Simulation summary

## NaHf2N3 (P6_3/mmc)
r²SCAN results
bulk modulus: 146 GPa

## Ba6CaNi2W3O18 (I4/m)
r²SCAN results
largest atomic moment: 1.67 μB
magnetisation: 0.00 T
lead of parallel spins over the best other order: -15 meV per magnetic atom